Calculated properties

Crystal & Symmetry & System & Theory & Remark & Result \\
\hline
In$_{3}$Ga$_{2}$As$_{3}$Sb$_{2}$ & Cm & neutral V$_{In}$ (next to 1 As and 3 Sb), cell size N$_{atoms}$ = 30 & PBEsol & doubtful & total spin magnetic moment of the cell 0.332 μB; largest single-site spin moment (m$_{max}$) 0.036 μB \\
Cd$_{2}$Zn$_{2}$S$_{3}$Se & P3m1 & neutral V$_{Cd}$ (site 2 of 2), cell size N$_{atoms}$ = 32 & LDA & doubtful: the moment doesn't fit the electron count, so bands are partly filled on this k-mesh & total spin magnetic moment of the cell 0.768 μB; largest single-site spin moment (m$_{max}$) 0.128 μB \\
ilmenite-type magnesium metastannate & - & Li$_{Mg}$, 1 in every 8 substituted & PBE+D3(BJ) & - & total spin magnetic moment of the cell 0.990 μB; largest single-site spin moment (m$_{max}$) 0.110 μB \\
β-silicon nitride & P6$_{3}$/m & Ga$_{Si}$, 1 in every 12 substituted & PBE & doubtful: the moment doesn't fit the electron count, so bands are partly filled on this k-mesh & total spin magnetic moment of the cell 0.730 μB; largest single-site spin moment (m$_{max}$) 0.140 μB \\
Sn$_{3}$GeSi$_{2}$N$_{8}$ & Pm & Al$_{Sn}$ (site 1 of 3), 1 in every 6 substituted & PBE & doubtful: the moment doesn't fit the electron count, so bands are partly filled on this k-mesh & total spin magnetic moment of the cell 0.880 μB; largest single-site spin moment (m$_{max}$) 0.195 μB \\
GaAlO$_{3}$ & R$\bar{3}$ & Zn$_{Al}$, 7.14% Zn substitution & r2SCAN+D3(BJ) & - & total spin magnetic moment of the cell 1 μB; largest single-site spin moment (m$_{max}$) 0.146 μB \\
sodium orthoantimonate (Na$_{3}$SbO$_{4}$) & P2/c & N$_{O}$ (5-fold site), 6.25% N substitution & PBE & - & total spin magnetic moment of the cell 1 μB; largest single-site spin moment (m$_{max}$) 0.557 μB \\
MgF2 & Imma & neutral F vacancy (3-fold site), 24-atom cell & LDA & - & total spin magnetic moment of the cell 1 μB; largest single-site spin moment (m$_{max}$) 0.038 μB \\
W$_{3}$MoO$_{12}$ & P4 & Nb$_{W}$ (site 1 of 3), 1 in every 6 substituted & PBEsol & doubtful: the moment doesn't fit the electron count, so bands are partly filled on this k-mesh & total spin magnetic moment of the cell 0.526 μB; largest single-site spin moment (m$_{max}$) 0.054 μB \\
Mg$_{2}$GeSiO$_{6}$ & R3 & neutral Mg$_{Ge}$, cell size N$_{atoms}$ = 40 & revPBE & doubtful: a missing or small moment may come from starting with too little spin, or none & total spin magnetic moment of the cell 0.000 μB; largest single-site spin moment (m$_{max}$) 0.000 μB \\
Bi$_{2}$TeSe & P3m1 & Cl$_{Se}$ (site 1 of 3), 1 in every 9 substituted & PBE+D3(BJ) & doubtful & total spin magnetic moment of the cell 0.304 μB; largest single-site spin moment (m$_{max}$) 0.022 μB \\
SnGe$_{2}$SiO$_{8}$ & Pmmm & neutral V$_{Ge}$ (site 2 of 2), cell size N$_{atoms}$ = 36 & PBE & doubtful: the moment doesn't fit the electron count, so bands are partly filled on this k-mesh & total spin magnetic moment of the cell 3.31 μB; largest single-site spin moment (m$_{max}$) 0.515 μB \\
cubic SrTiO3 & Pm-3m & P substituting for O, 1 in 24 & PBEsol & - & total spin magnetic moment of the cell 0.998 μB; largest single-site spin moment (m$_{max}$) 0.282 μB \\
Ca4Te3Se & Pm-3m & neutral Se vacancy, 32-atom cell & PBEsol & doubtful: the moment doesn't fit the electron count, so bands are partly filled on this k-mesh & total spin magnetic moment of the cell 1.333 μB; largest single-site spin moment (m$_{max}$) 0.024 μB \\
Ge$_{3}$Si$_{5}$ & Amm2 & neutral V$_{Ge}$ (site 1 of 2), (001)-oriented, in-plane biaxial strain of +4.5%, supercell size 32 atoms & PBEsol & doubtful & total spin magnetic moment of the cell 0.204 μB; largest single-site spin moment (m$_{max}$) 0.021 μB \\
WMoSe4 & P-3m1 & neutral W vacancy, 36-atom cell & PBE+D3(BJ) & doubtful & total spin magnetic moment of the cell 0.468 μB; largest single-site spin moment (m$_{max}$) 0.032 μB \\
InGaSSe & P3m1 & Br$_{S}$ (next to 3 In), 1 in every 8 substituted & PBE+D3(BJ) & doubtful: the moment doesn't fit the electron count, so bands are partly filled on this k-mesh & total spin magnetic moment of the cell 0.555 μB; largest single-site spin moment (m$_{max}$) 0.051 μB \\
Mo$_{4}$S$_{5}$Se$_{3}$ & P3m1 & Sb$_{Se}$ (site 3 of 3), 1 in every 9 substituted & LDA & doubtful & total spin magnetic moment of the cell 0.026 μB; largest single-site spin moment (m$_{max}$) 0.003 μB \\
Ga$_{2}$PAs & R3m & neutral Ga$_{P}$ (site 1 of 2), cell size N$_{atoms}$ = 32 & PBEsol & doubtful & total spin magnetic moment of the cell 0.109 μB; largest single-site spin moment (m$_{max}$) 0.014 μB \\
Mg2Ga3AlO8 & Imm2 & neutral Mg vacancy, 28-atom cell & LDA & - & total spin magnetic moment of the cell 2 μB; largest single-site spin moment (m$_{max}$) 0.309 μB \\
ScSbO4 & I-4 & Cd substituting for Sc, 1 in 8 & PBE & - & total spin magnetic moment of the cell 1 μB; largest single-site spin moment (m$_{max}$) 0.198 μB \\
SnGe$_{5}$N$_{8}$ & Pm & neutral V$_{N}$ (site 7 of 8), cell size N$_{atoms}$ = 28 & PBEsol & doubtful & total spin magnetic moment of the cell 0.333 μB; largest single-site spin moment (m$_{max}$) 0.022 μB \\
aluminum monosulfide (AlS) & - & Cd$_{Al}$ in a sheet, 1 in every 18 substituted & HSE06 & doubtful & total spin magnetic moment of the cell 1 μB \\
LiBO2 & P21/c & Cl substituting for O (4-fold site), 1 in 16 & LDA & - & total spin magnetic moment of the cell 1 μB; largest single-site spin moment (m$_{max}$) 0.109 μB \\